DFT results

We ran DFT-r2SCAN on a niobium-for-tantalum substitution (NbTa) in ZrTiTa₂Si₈ (C2, #5) (1 in every 6 substituted) and found that its lattice constant a is 3.577 Å, its unit-cell parameter b is 14.14 Å, its c-axis lattice parameter is 7.193 Å, its average distance from the dopant site to its 10 nearest neighbors is 2.716 Å and its volume change per atom is 0.060 %.

When Sr₃In₄Ge₂ (110) (C2/m, #12) (film 12.9 angstroms in thickness) is calculated with DFT-r2SCAN, the WF is 3.51 eV.

We ran DFT-r2SCAN on a tantalum-for-zirconium substitution (TaZr) in Sc₄ZrRh₅ (P4/mmm, #123) (1 in every 4 substituted) and found that its density of states within about 0.4 eV of the Fermi energy is 0.575 states/eV per atom.

We ran HISS on WRuGe₂ (Fm3̄m, #225) and found that its density of states within about 0.4 eV of the Fermi energy is 0.938 states/eV per atom.

When Rb3KGa4H4 (Pm) is calculated with SOGGA, the mean atomic volume is 22.7 Å3/atom.

When a tin-for-antimony substitution (SnSb) in SbTe₅ (P2/m, #10) (1 in every 4 substituted) is calculated with r²SCAN+SOC, the density of states within about 0.4 eV of the Fermi energy is 0.415 states/eV per atom.

We ran DFT (LDA) on Ta₂NbGa₂ (P4/mbm, #127) (remark: doubtful: it includes the strain energy of another functional's geometry) and found that its heat of formation is -0.30 eV/atom.

We ran DFT-HSE06 on a neutral La-on-Au antisite in LaAuIn5 (P4/mmm) (28-atom cell) and found that its density of states within about 0.4 eV of the Fermi energy is 0.429 states/eV per atom.

We ran DFT-r2SCAN on the (11-20) surface of Au3In3BiSb2 (P3m1) (9.3 Å film) (remark: doubtful) and found that its density of states within about 0.2 eV of the Fermi energy is 0.356 states/eV per atom.

When LaRh₂Pt₃ (Cmmm, #65) is calculated with DFT-r2SCAN, the density of states within about 0.4 eV of the Fermi energy is 0.733 states/eV per atom, the shear modulus (VRH average) is 80.86 GPa, the Young's modulus (Voigt–Reuss–Hill average) is 212.6 GPa, the polycrystalline Poisson's ratio ν (Hill average) is 0.315, the longitudinal wave velocity of the polycrystalline aggregate is 4.589 km/s and the transverse acoustic velocity vT in polycrystalline form is 2.386 km/s.

When the (110) surface of Ru3GeSi2 (P4/mmm) (6.2 Å film) is calculated with DFT-HSE06, the density of states within about 0.2 eV of the Fermi energy is 0.354 states/eV per atom.

We ran rev-vdW-DF2 on TiSn₂TaSe₅S₃ (Pm, #6) and found that its density of states within about 0.4 eV of the Fermi energy is 0.282 states/eV per atom and its enthalpy of mixing ΔH_mix from the P2/m end members TiSn₂TaS₈ and TiSn₂TaSe₈ is -5.928 meV/atom.

When Al₂Fe₂₅ (I4/mmm, #139) (middle dopant–dopant configuration) is calculated with DFT-r2SCAN, the minimum distance between the two aluminum atoms is 3.966 Å.

When a neutral missing indium atom (VIn) (13-fold site) in In₂Al (Fddd, #70) (in the indium-rich limit, using a cell of 36 atoms) is calculated with PET-OMAD-S (machine-learned potential), the formation energy E_f is 0.58 eV.

When LaRhPdSbAs (P4/nmm, #129) is calculated with DFT-PBEsol, the stiffness matrix element C33 is 190.3 GPa, the stiffness matrix element C44 is 37.36 GPa, the polycrystalline Poisson's ratio ν (Hill average) is 0.354, the longitudinal wave velocity of the polycrystalline aggregate is 4.505 km/s, the transverse acoustic velocity vT in polycrystalline form is 2.143 km/s and the elastic-constant Debye temperature TD is 263.8 K.

When SrPd₃Au₂ (P6/mmm, #191) is calculated with DFT-r2SCAN, the lattice constant a is 5.517 Å and the c-axis lattice parameter is 4.475 Å.